Computed values

compound  space group  case  functional  ionization potential [eV]
Ge5S2Se2Te  R3m  (11-20) surface, 7.8 Å film  HSE06  5.22
Sc4C2SSe  P-6m2, hexagonal  (11-20) surface, 3.4 Å film  r2SCAN+SOC  4.48
LiVSe2  R3m, rhombohedral  (11-20) surface, 16.8 Å film  PBEsol  4.54
AgAsO3  C2/m, monoclinic  (110) surface, 8.2 Å film  HISS  7.40
KInSbH  R3m, rhombohedral  (11-20) surface, 11.3 Å film  r2SCAN+D3(BJ)  4.07
SrCa2Te3  Immm, orthorhombic  (010) surface, 9.6 Å film  r2SCAN+D3(BJ)-ATM  4.78
Y3Sc2InN6  C2/m, monoclinic  (100) surface, 10.0 Å film  r²SCAN  3.25
MgHg4SeTe4  Imm2, orthorhombic  (010) surface, 6.8 Å film  PBEsol  4.86